First-principles data

Formula  Case  Method  Remark  Vacuum level difference between the polar faces (positive minus negative) [eV]
free-standing (001) slab of polar orthorhombic (Pca21) Hf$_{0.5}$Zr$_{0.5}$O$_{2}$ with 3 cation layers  polar axis c, Hf and Zr in alternate planes, bare  LDA on r2SCAN+rVV10 geometries  not checked against measurements; it may have no barrier to the lower form; only metastable  -2.17
free-standing (011) slab of polar orthorhombic (Pca21) ZrO$_{2}$ with 8 cation layers  polar axis c, with 2 × (O replaced by 2 F) on each face per 38 Å² cell  LDA on r2SCAN+rVV10 geometries  not checked against measurements; it may have no barrier to the lower form; only metastable  -1.32
a free-standing (101) film of 8 cation layers cut from polar orthorhombic (Pca21) HfO2  polar axis c, with 1 HF taken up on each face per 36 Å² cell  LDA on r2SCAN+rVV10 geometries  not checked against measurements; sensitive to the arrangement of H  -2.35